Calculated properties

Calculations on a Ce_{La} center in double perovskite MgLa2TiO6 (1/8 substitution) with mTASK yield a M_tot per cell of 1 μ_B and a maximum local spin moment of 0.925 μ_B.
Calculations on a Cu_{Ir} center in A15 Mo3Ir (1/8 substitution) with r2SCAN yield a mean density of states in a window of roughly ±0.4 eV centred on EF of 0.982 states/eV per atom.
With r2SCAN, we obtain for the (100) BaZnIn3 surface (#107) (slab thickness = 9.4 Å) a surface energy γ of 0.70 J/m^2.
Calculations on Y2Cr2CoAl (#12) with PET-OMat-S (machine-learned potential) yield a formation enthalpy of -0.01 eV per atom.
With r2SCAN, we obtain for a neutral V_{As} center (site 3 of 3) in Ba2MgCu3As4 (#115) (supercell of 30 atoms) a mean density of states in a window of roughly ±0.4 eV centred on EF of 0.141 states/eV per atom.
With BLYP, we obtain for a (0001) film of CoNi2 (about 12 Å thick ({111} on the underlying cubic axes), with Pt for the outermost Ni) a magnetic moment per atom of 0.86 Bohr magnetons per atom.
With HSE06, we obtain for FePd8Cu2 (#12) a calculated energy gap of 0.00 eV.
With PBEsol, we obtain for CaAuZn2Ga (#42) a bulk modulus of 73 GPa.